Computed values

HSE06-D3(BJ)//r2SCAN+rVV10 predicts that the ligand transfer F* + PCl3 → Cl* + PFCl2, which hands Cl to a top Li atom (originally bonded to 5 F) on LiF(100) slab (1.18 nm² supercell) (remark: r2SCAN+rVV10 missed its lab check on barriers; the product has a lower form; the products lie above the transition state; the saddle covers only part of the step) has an overall barrier including desorption (largest rise from any state to a later one) of 2.19 eV.
rev-vdW-DF2//r2SCAN+rVV10 predicts that the ligand transfer Cl* + SiI(CH3)3 → I* + SiCl(CH3)3, which hands I to a top Ni atom (originally bonded to 5 Cl) on NiCl2(10-14) (1.44 nm² cell) (remark: r2SCAN+rVV10 missed its lab check on barriers; includes a rearrangement after desorption) has an overall barrier including desorption (largest rise from any state to a later one) of 0.96 eV.
r2SCAN+rVV10 gives the etch step (*Si)(*SiH)2SiH + F2(g) → (*Si)(*SiH)2SiF + HF(g) (F2 replacing H) on hydrogen-terminated silicon (110) with one Si-H bond per top-layer atom (cell area 1.25 nm²) (remark: this method missed its lab check on barriers; a lower path may exist; for an etchant aimed at that atom, though a free one may go elsewhere; no saddle was found; the molecule's second half may instead land elsewhere or escape) an overall energy barrier (largest increase from any state to a subsequent one, including desorption) of 0.13 eV.
r2SCAN+rVV10 on rescaled rev-vdW-DF2 geometries gives outward diffusion of N at the ferromagnetic Ni(111) surface (2.1 N atoms/nm², from its most stable site up to 2.15 Å deep to that on the surface) (remark: the same calculation in rev-vdW-DF2 missed its lab check) an overall energy barrier without zero-point correction of 0.49 eV.
rev-vdW-DF2//r2SCAN+rVV10 gives the ligand transfer F* + SnCl4 → Cl* + SnFCl3, which hands Cl to a top In atom (originally bonded to 6 F) on InF3(01-12) slab (1.17 nm² supercell) (remark: r2SCAN+rVV10 missed its lab check on barriers; a higher saddle may lie on the way; a lower path may exist; a more strongly bound state lies off this path; the barrier may be largely the molecule's release from another site; the saddle may be that of another motion) an overall barrier including desorption (largest rise from any state to a later one) of 1.18 eV.
r2SCAN+rVV10 on rescaled rev-vdW-DF2 geometries gives diffusion of subsurface F toward the Sc-terminated ScSi(010) surface (axes c < a < b, the most weakly bound atom of an adsorbed layer of 5.2 F atoms/nm² (3 per cell), with the others left on the surface, from its most stable site up to 2.15 Å deep to that on the surface) (remark: not checked against measurements; a lower route may have been missed; the saddle leads to a state with another adatom moved) an overall energy barrier without zero-point correction of 0.27 eV.
RPBE on rescaled rev-vdW-DF2 geometries predicts that fluorine out-diffusion at the Si-terminated C49-TiSi2(021) surface (axes a < c < b, 1.2 F atoms/nm², from its most stable site up to 2.37 Å deep to that on the surface) (remark: not checked against measurements; the real surface would probably be partly covered by its own adatoms; a host atom moved far off its site; metastable, as a structure with a displaced host atom lies lower) has an overall energy barrier without zero-point correction of 0.22 eV.
HSE06-D3(BJ)//r2SCAN+rVV10 predicts that the reaction O-Pd(acac)* + HCOOH → O-Pd(O2CH)* + Hacac (co-reactant's ligand exchange; following O-H* + Pd(acac)2 → O-Pd(acac)* + Hacac; the grafted Pd is bonded to one O and one OH of the surface) on SiO2(101) (α-cristobalite, 4.9 single silanols/nm²) (cell area 1.63 nm²) (remark: r2SCAN+rVV10 missed its lab check on barriers; other bonds change too) has an overall energy barrier including desorption (largest rise from any state to a subsequent one) of 1.96 eV.
BEEF-vdW on rescaled rev-vdW-DF2 geometries gives diffusion of subsurface O toward the Co/Si-terminated CoSi2(110) surface (most weakly bound atom of a 9.9 atoms/nm² O adlayer (8 per cell), the rest remaining adsorbed, from its most stable site at a depth of 2.15–4.3 Å to its most stable subsurface site within 2.15 Å of the surface) (remark: not checked against measurements) an overall energy barrier without zero-point correction of 0.65 eV.
r2SCAN+rVV10 predicts that the reaction O-H* + SiH2(NEt2)2 → O-SiH2(NEt2)* + HNEt2 (first ligand exchange) on hydroxylated monoclinic-phase ZrO2 (-111), bridging OH site density 4.5 per nm² (1.33 nm² supercell) (remark: this method missed its lab check on barriers; a higher saddle may lie on the way; the path ends above the lowest product, and the step's own rise may be far lower) has an overall energy barrier including desorption (largest rise from any state to a later one) of 1.31 eV.
BEEF-vdW on rescaled rev-vdW-DF2 geometries gives inward diffusion of N at the Al/Ru-terminated RuAl(110) surface (1.3 N atoms/nm², from its most stable site up to 2.15 Å deep to that 2.15 to 4.3 Å deep) (remark: not checked against measurements) an overall energy barrier without zero-point correction of 1.33 eV.
RPBE on rescaled rev-vdW-DF2 geometries predicts that inward diffusion of B at the Nb(110) surface (1.6 B atoms/nm², from its most stable site on the surface to that up to 2.15 Å deep) (remark: not checked against measurements) has an overall energy barrier without zero-point correction of 0.68 eV.
rev-vdW-DF2//r2SCAN+rVV10 predicts that the reaction O-H* + HfCl4 → O-HfCl3* + HCl (first ligand exchange) on hydroxylated β-Ga2O3(010), with 5.8 terminal OH and 5.8 bridging OH per nm² (1.37 nm² cell) (remark: r2SCAN+rVV10 missed its lab check on barriers; a higher saddle may lie on the way; the path ends above the lowest product, and the step's own rise may be far lower) has an overall energy barrier including desorption (largest rise from any state to a later one) of 1.63 eV.
rev-vdW-DF2//r2SCAN+rVV10 predicts that the etch step (*Ge)GeF3 + H(g) → *Ge• + GeHF3(g) (H• breaking the last Ge-Ge back bond) on Ge(111), with one H on each top Ge atom (1.25 nm² cell) (remark: r2SCAN+rVV10 missed its lab check on barriers; no saddle was found; semilocal DFT tends to lower or remove radicals' barriers) has an overall barrier including desorption (largest rise from any state to a later one) of 0.23 eV.
rev-vdW-DF2//r2SCAN+rVV10 gives the etch step (*N)2(*NH)SiCl + HCl(g) + H2O(g) → (*N)(*NH)SiCl2 + *NH + H2O(g) (HCl breaking the Si-N back bond (to *N), with H2O as the proton's relay) on β-Si3N4(0001) with 6.0 NH2 and 6.0 NH per nm² (1.50 nm² cell) (remark: r2SCAN+rVV10 missed its lab check on barriers; a better way to the gas may need less; a higher saddle may lie on the way; a proton is already shared or passed in the adsorbed state) an overall energy barrier (largest increase from any state to a subsequent one, including desorption) of 3.50 eV.
RPBE//r2SCAN+rVV10 gives the reaction O-La(iPrCp)2* + H2O → O-La(iPrCp)(OH)* + iPrCpH (co-reactant's ligand exchange; following O-H* + La(iPrCp)3 → O-La(iPrCp)2* + iPrCpH; the grafted La is bonded to one O and two OH of the surface) on hydroxylated hexagonal La2O3(0001) with a surface OH concentration of 10.0 × 10¹⁴ cm⁻² (1.20 nm² supercell) (remark: r2SCAN+rVV10 missed its lab check on barriers; the barrier may be largely the molecule's release from another site; the path ends above the lowest product, and the step's own rise may be far lower) an overall energy barrier including desorption (largest rise from any state to a later one) of 0.58 eV.